Simulation summary

SiH3N(CH3)2 adsorbed on Si-terminated tetragonal MoSi2(112) precovered with 1.8 C6H6 per nm², 1.65 nm² cell
functional: RPBE//rev-vdW-DF2
remark: the same calculation in rev-vdW-DF2 missed its lab check on clean surfaces; an adsorbed state may be short-lived; the clean surface's cell may differ in width
change in adsorption energy relative to the clean surface (positive = weaker binding): 0.83 eV